Calculated properties

MoSi2 (I4/mmm), free-standing 0.78 nm thick (001) film, 6 atomic layers, both faces Si-terminated and cut 1.29 Å above the next Mo layer, with 9.7 Cl atoms/nm² adsorbed in an ordered layer on the top face, 300 K, current along [010]
functional: RPBE on rescaled r2SCAN geometries
remark: not checked against measurements; the adsorbed atoms are so close that they probably repel and overlap; for the clean film: very sensitive to the Fermi level
G_bal/G_bal,clean along the same crystal direction: 1.75

NiSi (Pnma), free-standing 0.84 nm thick (001) film, 12 atomic planes, both sides ending in Si 0.59 Å above the adjacent Ni plane as cut, ordered H overlayer adsorbed on the upper side at 5.9 atoms nm⁻², current in the [100] direction at 300 K
functional: RPBE on rescaled r2SCAN geometries
remark: not checked against measurements; for the clean film: a slightly lower magnetic state may exist
G_bal/G_bal,clean along the same crystal direction: 0.706

NbAs (I41md), free-standing 1.77 nm thick (001) film, 12 atomic layers, unlike faces with the top one Nb-terminated, with 8.3 O atoms/nm² adsorbed in an ordered layer on the top face, 300 K, current along the more conductive in-plane <100> axis
functional: r²SCAN
remark: not checked against measurements; for the clean film: magnetic here, unlike the bulk, perhaps spuriously
G_bal/G_bal,clean along the same crystal direction: 1.02

NiSi₂ (Fm3̄m), free-standing 0.62 nm thick (111) film, 6 atomic planes, both sides ending in Si 0.78 Å above the adjacent Ni plane as cut, ordered H overlayer adsorbed on the upper side at 8 atoms nm⁻², current in the [101̄] direction at 300 K
functional: RPBE on rescaled r2SCAN geometries
remark: not checked against measurements; for the clean film: a slightly lower magnetic state may exist
G_bal/G_bal,clean along the same crystal direction: 0.823